{"compound": "a-InGaZnO4 model prepared by cooling at 3 K/ps", "system": "O atom (neighbours Zn at 1.96 Å (which has 4 O), In at 2.04 Å (4 O), In at 2.13 Å (6 O), Zn at 2.15 Å (3 O); 2.62 Å from the defect) at an O vacancy (charge 0; the missing O was bonded to 1 In, 1 Ga and 2 Zn; nearest metals Zn at 1.7 Å, Ga at 1.8 Å, Zn at 2.3 Å, In at 2.4 Å and Zn at 2.9 Å)", "method": "r2SCAN ΔSCF", "remark": "not checked against measurements; a learned potential made the glass", "oxygen 1s core-level binding energy minus its mean value in the film without defects [eV]": 0.27}